Computed values

3C-SiC in F-43m, hafnium incorporated on the silicon sublattice, neutral by r²SCAN + T-matrix and Boltzmann transport (remark: this method missed its lab check) => defect concentration for a 10% reduction in lattice thermal conductivity at 300 K 1.5e+18 cm^-3, defect concentration for a 50% reduction in lattice thermal conductivity at 300 K 3.8e+19 cm^-3
Zn/Hf co-doped rocksalt GaN with 4.17% Zn and 4.17% Hf on the cation sites, stress-free, one quasi-random Ga44Zn2Hf2N48 cell by HSE06 on r²SCAN+rVV10 geometries (remark: this method missed its lab check) => theoretical electronic band gap (counting any defect levels) 1.8 eV
Ru in P63/mmc, Al_Ru-C_i pair, 96-site supercell, 3.33 Å apart, sharing 3 host neighbours, C beside 6 Ru by r2SCAN => relaxation volume difference ΔΩ_rel (pair minus sum of isolated defects) -0.2 Å^3, maximum host-atom displacement 0.11 Å, Bader charge on Al 2.01 e, d_min(Al-Ru) 2.64 Å, offset Δr(Al) from the lattice site 0.04 Å, Bader charge on C -0.84 e
amorphous Al2O3 with 7.2 OH per nm², Cl atom (in C3H7Cl2Si; bonded to Si; one of 2 alike) of reacted Si(nPr)Cl3 (split into C3H7Cl2Si (on O) and Cl (with no bond to the surface)), coverage 0.90 per nm² by r²SCAN ΔSCF on r²SCAN+rVV10 geometries (remark: not checked against measurements; one small patch, and a learned potential made the glass; the surface is metastable, as it has a lower form; other products may be lower) => core-level Cl 2p3/2 binding-energy shift (relative to Cl bonded to Si in gaseous Si(nPr)Cl3) -0.85 eV, initial-state part of the Cl 2p3/2 shift (relative to Cl bonded to Si in gaseous Si(nPr)Cl3) -0.04 eV, final-state (screening) part of the Cl 2p3/2 shift (relative to Cl bonded to Si in gaseous Si(nPr)Cl3) -0.81 eV